## underdense amorphous InGaZnO₄ of density 5.53 g/cm³, In atom (neighbours O at 2.09, 2.17, 2.20, 2.23 and 2.56 Å; nearest metal Ga at 2.95 Å; 1.97 Å from the defect) at an O vacancy (charge +1; the missing O was bonded to 2 In and 1 Ga; nearest metals In at 2.0 Å, Ga at 2.0 Å, In at 2.7 Å, Ga at 2.9 Å and Zn at 3.3 Å)
LAK on r²SCAN geometries results
remark: a learned potential made the glass; this form is never the stable one in HSE06
net s spin on the atom (in its PAW sphere): 0.052 electrons
net p spin on the atom (in its PAW sphere): 0.062 electrons
net d spin on the atom (in its PAW sphere): 0.012 electrons